Computed values

Q: What does HSEsol give for Pd<sub>2</sub>Ni<sub>3</sub>GeSi<sub>3</sub>(010) (Amm2) (5.4 Å film) (remark: doubtful: it includes the strain energy of another functional's geometry)?
A: The surface formation energy is 2.00 J/m2.

Task: estimate the HSE06 hybrid DFT result for Ba<sub>3</sub>Sr<sub>2</sub>Pt(010) (Immm) (12.3 Å film) (remark: doubtful: it includes the strain energy of another functional's geometry).
Answer: surface formation energy 0.32 J/m2

Q: What does HSE06 hybrid DFT give for YNiAl<sub>2</sub>(100) (Cmmm) (10.4 Å film) (remark: doubtful: it includes the strain energy of another functional's geometry)?
A: The surface formation energy is 1.63 J/m2.

Task: estimate the r2SCAN meta-GGA result for AgSbSe<sub>3</sub>(100) (C2/m) (6.8 Å film).
Answer: surface formation energy 0.15 J/m2

Q: What does r2SCAN meta-GGA give for Ru<sub>5</sub>Ir<sub>4</sub>(100) (I4/mmm) (4.0 Å film)?
A: The surface formation energy is 3.06 J/m2.

Q: What does HSE06 hybrid DFT give for RbKSe<sub>5</sub>(010) (Cm) (16.8 Å film)?
A: The surface formation energy is 0.18 J/m2.

Q: What does HSE06 hybrid DFT give for Mg<sub>2</sub>CdZnO<sub>4</sub>(010) (Cm) (8.3 Å film)?
A: The surface formation energy is 1.07 J/m2.

Q: What does rev-vdW-DF2 give for Sr<sub>4</sub>Au<sub>2</sub>N(100) (I4/mmm) (7.6 Å film) (remark: doubtful: it includes the strain energy of another functional's geometry)?
A: The surface formation energy is 0.57 J/m2.

Q: What does r2SCAN meta-GGA give for Y<sub>5</sub>PtS<sub>4</sub>(100) (I4/mmm) (3.9 Å film)?
A: The surface formation energy is 1.21 J/m2.

Task: estimate the DFT-LDA result for Na<sub>2</sub>ScO<sub>6</sub>I(11-20) (R-3) (5.5 Å film) (remark: doubtful: it includes the strain energy of another functional's geometry).
Answer: surface formation energy 1.35 J/m2

Task: estimate the r2SCAN meta-GGA result for Fe<sub>5</sub>Co<sub>4</sub>(110) (I4/mmm) (11.9 Å film).
Answer: surface formation energy 2.60 J/m2

Task: estimate the SevenNet-0 (machine-learned potential) result for Ag<sub>2</sub>GeTe<sub>3</sub>(010) (Cc) (13.3 Å film).
Answer: surface formation energy 0.20 J/m2

Q: What does HSE06 hybrid DFT give for PdNi<sub>2</sub>Al<sub>3</sub>(101) (P4/mmm) (13.8 Å film) (remark: doubtful: it includes the strain energy of another functional's geometry)?
A: The surface formation energy is 2.10 J/m2.

Task: estimate the r2SCAN+rVV10 result for the (100) surface of Ti4CoCu3 (I4mm) (6.4 Å film).
Answer: surface formation energy 2.14 J/m2

Q: What does HSEsol give for Ba<sub>4</sub>IrCuZn<sub>2</sub>(11-20) (P-6m2) (11.1 Å film) (remark: doubtful: it includes the strain energy of another functional's geometry)?
A: The surface formation energy is 0.53 J/m2.

Task: estimate the DFT (PBEsol) result for ScZr<sub>2</sub>Ni<sub>2</sub>(100) (P4/mbm) (7.3 Å film).
Answer: surface formation energy 1.88 J/m2